{"compound": "orthorhombic KSi2N3", "space_group": "Cmc2_1", "system": "T/K = 600", "method": "DFT-r2SCAN", "lattice thermal conductivity (a) [W/(m K)]": 19, "lattice thermal conductivity (b) [W/(m K)]": 19, "lattice thermal conductivity (c) [W/(m K)]": 21}